Computed values

At the DD-r2SCANH level, monoclinic Al2O9Sc4 (#14) shows a DD-r2SCANH minimum direct gap minus fundamental gap of 0.02 eV.

At the DFT (r2SCAN) level, orthorhombic B3Mn8Si2 (#59) shows a B_0 of 152 GPa.

According to r2SCAN+rVV10, orthorhombic Ag2S2SnTe(010) surface (#36) has a γ_surf of 0.3 J/m2.

According to hybrid DFT (HSE06), Rb2MnSn3O8 (R3m) has a calculated bandgap energy of 2.1 eV.

According to r2SCAN+rVV10, HAsO3 (P21/c) has a modulus of rigidity of 21 GPa and an E-modulus of 50 GPa.

According to DFT (r2SCAN), stannite BeCu2S4Sn has a formation enthalpy of -0.6 eV atom⁻¹.

At the DFT-PBEsol level, tetragonal B2Fe3(201) surface (#127) shows a γ_surf of 2.7 J/m2.

At the DFT (r2SCAN) level, orthorhombic BiInS2(101) surface (#63) shows a γ_surf of 0.2 J/m2.

At the DFT (r2SCAN) level, monoclinic Ca2Ge2Ni (#12) shows a formation enthalpy of -0.6 eV atom⁻¹.

At the DFT (r2SCAN) level, tetragonal HgS4SnTl2 (#121) shows a volumetric mass density of 6.74 g/cm3, an E_hull (compound itself excluded from the hull) of 16 meV per atom and a cohesive energy of the solid of 2.89 eV atom⁻¹. Experiment gives it a density of 6.876 g/cm³ (tetragonal, calculated from X-ray cell).

At the hybrid DFT (HSE06) level, Gd3NCl6 (P-1) shows a calculated bandgap energy of 4.9 eV.

At the r2SCAN+rVV10 level, tetragonal Ge3Se4 (#121) shows a calculated bandgap energy of 0.0 eV.